[DFT (PBEsol)] Ca2PdAu (space group P21/m), (010) surface, 8.9 Å film: surface energy σ = 0.91 J m⁻²
[r2SCAN meta-GGA] In₂Sn (space group C2/m, no. 12), (001) facet, 13.0 Å film: surface energy σ = 0.29 J m⁻²
[PET-OMat-S (machine-learned potential)] MoCo₂Ni (space group I4̄m2, no. 119), (100) facet, 3.5 Å film: surface energy σ = 2.60 J m⁻²
[r²SCAN+SOC] TaPt (space group P4/mmm, no. 123), (110) facet, 9.9 Å film: surface energy σ = 2.74 J m⁻²
[r2SCAN meta-GGA] Cs₂SrMnBr₆ (space group P3̄m1, no. 164), (101̄0) facet, 20.0 Å film: surface energy σ = 0.09 J m⁻²
[r2SCAN meta-GGA] MnRu5Ga4 (space group P4/mmm), (110) surface, 8.4 Å film (remark: doubtful): surface energy σ = 1.99 J m⁻²
[PET-OMat-S (machine-learned potential)] SrCuBi (space group R3m, no. 160), (112̄0) facet, 4.6 Å film: surface energy σ = 0.44 J m⁻²
[HSE06 hybrid DFT] LaFeSn₃ (space group I4mm, no. 107), (100) facet, 7.0 Å film (remark: doubtful: it includes the strain energy of another functional's geometry): surface energy σ = 0.13 J m⁻²
[r2SCAN meta-GGA] Hf₂Zr₂NbN₅ (space group Imm2, no. 44), (010) facet, 9.0 Å film: surface energy σ = 1.52 J m⁻²
[r²SCAN+rVV10] Zr₃CoBi (space group P2₁/m, no. 11), (010) facet, 7.9 Å film: surface energy σ = 1.85 J m⁻²
[DFT (PBEsol)] CrPd₃Cu₃ (space group P6₃/m, no. 176), (0001) facet, 6.6 Å film (remark: not the ground state): surface energy σ = 1.61 J m⁻²
[HSEsol] V₂MoO₆ (space group P4₂/mnm, no. 136), (001) facet, 4.1 Å film (remark: doubtful: it includes the strain energy of another functional's geometry): surface energy σ = 1.40 J m⁻²
[HSE06 hybrid DFT] Sn₅Se₄ (space group P2₁/c, no. 14), (010) facet, 8.5 Å film (remark: doubtful: it includes the strain energy of another functional's geometry): surface energy σ = 0.31 J m⁻²
[r²SCAN+D3(BJ)-ATM] Pd₇AlGe₂ (space group I4/mmm, no. 139), (100) facet, 6.0 Å film: surface energy σ = 1.60 J m⁻²
[HSE06 hybrid DFT] Ca₃Pt₂In₃ (space group P6̄2m, no. 189), (101̄0) facet, 19.1 Å film (remark: doubtful: it includes the strain energy of another functional's geometry): surface energy σ = 0.86 J m⁻²
[MACE-MPA-0 (machine-learned potential)] Cs₂ThH₂S₄ (space group P1̄, no. 2), (110) facet, 9.8 Å film: surface energy σ = 0.31 J m⁻²
[MACE-MPA-0 (machine-learned potential)] Ca₂CuFeO₃Se (space group P4/nmm, no. 129), (100) facet, 9.5 Å film: surface energy σ = 0.74 J m⁻²
[HSE12s] CuGeAsS (space group R3m, no. 160), (112̄0) facet, 7.6 Å film (remark: doubtful: it includes the strain energy of another functional's geometry): surface energy σ = 0.60 J m⁻²
[r2SCAN meta-GGA] MnP-type tungsten phosphide (space group Pnma, no. 62), (110) facet, 4.2 Å film: surface energy σ = 2.13 J m⁻²
[r²SCAN+rVV10] Ir₃Rh (space group P6₃/mmc, no. 194), (0001) facet, 6.6 Å film (remark: doubtful: it includes the strain energy of another functional's geometry): surface energy σ = 2.87 J m⁻²
[SOGGA] MgInBr₃ (space group Pnma, no. 62), (010) facet, 5.9 Å film (remark: doubtful: it includes the strain energy of another functional's geometry): surface energy σ = 0.20 J m⁻²
[HSE06 hybrid DFT] actinium oxybromide (space group P4/nmm, no. 129), (101) facet, 11.1 Å film: surface energy σ = 0.76 J m⁻²
[DFT (PBEsol)] Pt₅Ge (space group C2/m, no. 12), (110) facet, 4.5 Å film: surface energy σ = 1.69 J m⁻²
[DFT (PBEsol)] Ti₃TaC₂N₂ (space group R3̄m, no. 166), (112̄0) facet, 7.6 Å film: surface energy σ = 3.39 J m⁻²